Calculated properties

bare ruthenium(0001), reaction SiH3(nBu) → C4H11Si* + H* (by C-H scission; SiH3(nBu) = butylsilane), A = 1.01 nm² per cell / r²SCAN+rVV10 (remark: other bonds change too) / Bader partial charge on the reacting Ru atom in the transition-state structure: 0.10 e / Bader partial charge on the reacting C atom in the transition-state structure: -0.86 e / Bader partial charge on the reacting H atom in the transition-state structure: -0.07 e